TaN(10-10) (P-6m2) on top of cubic InP(110); r2SCAN+rVV10; shortest distance across 2.39 Å; interface dipole 0.386 eV
tetragonal SrNb4O6(001) on top of monoclinic As2Se3(010); r2SCAN+rVV10; shortest distance across 2.97 Å; interface dipole -2.71 eV
F-43m GaAs(110) on F-43m ScPdSb(110); r2SCAN+rVV10 with HSE06 band edges; valence offset (film less substrate) -0.777 eV; conduction offset (film less substrate) 0.128 eV
cubic KNiF3(100) on top of cubic Ba2MgWO6(100); r2SCAN+rVV10; work of separation 2.40 J/m²; shortest distance across 1.91 Å; interface dipole 1.53 eV
Fm-3m TiN(100) on P63/mmc Co(0001); r2SCAN+rVV10; work of separation 2.43 J/m²; shortest distance across 2.04 Å; contact potential -2.23 eV
cubic N1 Pb1 Sc3 (space group Pm-3m); r2SCAN+rVV10; work of adhesion to MgO(001) by r2SCAN+rVV10 2.26 J/m²
orthorhombic CaTiO3(010) on top of TiO2(112) (I41/amd); r2SCAN+rVV10; work of separation 1.65 J/m²; shortest distance across 1.86 Å; interface dipole -0.997 eV
trigonal ZrSe2(0001) on top of zircon-type HfSiO4(100); r2SCAN+rVV10; work of separation 0.303 J/m²; shortest distance across 3.10 Å; interface dipole 0.0105 eV
β-PbF2(111) on top of monoclinic As2Te3(001); r2SCAN+rVV10; work of separation 0.296 J/m²; shortest distance across 2.91 Å; interface dipole 0.180 eV
amorphous ZrO2 covered by Nb3Bi; r2SCAN with HSE06 band edges (remark: a learned potential made the glass; doubtful); hole barrier 3.77 eV
Fe3Co7 (space group C2/m); DFT (r2SCAN); density 8.57 g/cm³; energy above competing phases 17 meV/atom; cohesive energy 4.82 eV/atom; states at Fermi level 0.71 per eV per atom
AlP(001)–Zr interface; DFT (r2SCAN); interface energy -0.952 J/m²
rhombohedral NaRhO2(10-11)/orthorhombic CaSO4(001), fit 2; r2SCAN+rVV10 with HSE06 band edges; valence offset (film less substrate) 3.30 eV; conduction offset (film less substrate) -1.67 eV
film of tetragonal HfH2(101) on ferroelectric orthorhombic ZrO2(100); r2SCAN+rVV10 with HSE06 band edges (remark: this method failed a lab check: a barrier's change between two metals on one substrate); electron barrier 1.20 eV; hole barrier 4.30 eV
InAs/In0.25Al0.25Ga0.5As heterojunction (substrate: In0.625Al0.375As(001)); HSE06 + SOC; electron barrier from the first layer into the second 0.495 eV; hole barrier from the first layer into the second 0.127 eV; theoretical first layer's gap 0.319 eV; theoretical second layer's gap 0.941 eV
fcc Pt(111) on top of hexagonal K3Sb(0001); r2SCAN+rVV10; shortest distance across 2.57 Å; interface dipole 4.52 eV
InP/In0.6875Al0.3125As on InP(001); HSE06 + SOC; electron barrier from the first layer into the second -0.0389 eV; hole barrier from the first layer into the second -0.342 eV; theoretical first layer's gap 1.38 eV; theoretical second layer's gap 1.00 eV
Pm-3m ThTe(110) on P21/c As2Se3(010); r2SCAN+rVV10; shortest distance across 2.74 Å; interface dipole -2.10 eV
orthorhombic Ag3PS4(100) on top of cubic BaSnO3(100); r2SCAN+rVV10; work of separation 0.835 J/m²; shortest distance across 2.34 Å; interface dipole 0.184 eV
orthorhombic Co1 Zn1 Zr1 (space group Imma); DFT (r2SCAN); shear modulus 65 GPa; Young's modulus 167 GPa
AlSb(110)–Ca interface; DFT (r2SCAN); interface energy -1.90 J/m²
Fm-3m PbS(100) on I-42m Cu2HgSiTe4(001); r2SCAN+rVV10 with HSE06 band edges; valence offset (film less substrate) -0.432 eV; conduction offset (film less substrate) -0.682 eV
BaTiO3/BaZr0.25Ti0.75O3 on SmScO3(001); a dielectric-dependent hybrid + SOC (remark: this method failed a lab check: barrier for electrons); electron barrier from the first layer into the second -0.168 eV
cubic PtP2(100) on top of cubic Ge(100); r2SCAN+rVV10; work of separation 1.85 J/m²; shortest distance across 2.51 Å; interface dipole 0.983 eV
cubic GaP(110)/rock-salt LiF(100), fit 2; r2SCAN+rVV10 with HSE06 band edges; valence offset (film less substrate) 4.87 eV; conduction offset (film less substrate) -4.77 eV
P213 OsSi(100) on P3221 SiO2(10-11), fit 4; r2SCAN+rVV10; shortest distance across 1.68 Å
rhombohedral Sb(0001) on top of orthorhombic Sb2S3(100); r2SCAN+rVV10 (remark: this method failed a lab check: work of separation); work of separation 0.253 J/m²
rhombohedral Sb2Se3 (space group R-3m); r2SCAN+rVV10; density 5.87 g/cm³; cohesive energy 3.01 eV/atom; vs experimental value: Sb2Se3 (Pnma): cohesive energy = 2.82 eV per atom (heats of formation); Sb2Se3 (orthorhombic, Pnma): density = 5.81 g/cm³
hexagonal Co(10-10) on top of tetragonal PrOI(001); r2SCAN+rVV10; shortest distance across 2.68 Å; interface dipole 1.33 eV
Im-3m Na(110) on C2/m AlWO4(20-1); r2SCAN+rVV10; shortest distance across 2.18 Å; interface dipole -2.62 eV
film of body-centered tetragonal In(101) on cubic CrN(100); r2SCAN+rVV10 with HSE06 band edges (remark: this method failed a lab check: a barrier's change between two metals on one substrate); electron barrier 0.535 eV; hole barrier 1.08 eV
I41md TaP(001) on Pmn21 Cu2MgSiSe4(010), fit 3; r2SCAN+rVV10 with HSE06 band edges (remark: this method failed a lab check: a barrier's change between two metals on one substrate); electron barrier 1.26 eV; hole barrier 0.859 eV